Calculated properties

| compound | symmetry | system | theory | work function [eV] | measured |
|---|---|---|---|---|---|
| NbV2 | Fd-3m | (210) surface | r2SCAN+rVV10 | 3.85 | - |
| orthorhombic Ga₄In₂Li (111) surface | Fmmm | - | r²SCAN | 4.17 | - |
| trigonal GaLiPt (011̄2) surface | P3̄m1 | - | GGA-PBEsol | 4.15 | - |
| AlB2-type LuB2 | P6/mmm | (0001) surface | r²SCAN | 3.34 | - |
| monoclinic Fe₃Gd₂Ni₇ (110) surface | C2/m | - | r²SCAN | 4.08 | - |
| orthorhombic AlNiSiY (101) surface | Cmcm | non-spin-polarized | r²SCAN | 4.02 | - |
| orthorhombic RhSn (102) surface | Pnma | - | r²SCAN | 4.44 | - |
| epsilon-cobalt monosilicide (201) surface | - | non-spin-polarized | r²SCAN | 4.88 | CoSi (P213): work function 4.87 eV (polycrystal) |